bare a-InGaZnO$_{4}$, Si atom (bonded to 2 N and 2 C) of intact adsorbed SiMe2(NMe2)2, coverage 0.86 per nm² / HSE06 ΔSCF on r²SCAN+rVV10 geometries (remark: not checked against measurements; one small patch, and a learned potential made the glass) / core-level Si 2p3/2 binding-energy shift (relative to Si bonded to 2 N and 2 C in gaseous SiMe2(NMe2)2): 2.03 eV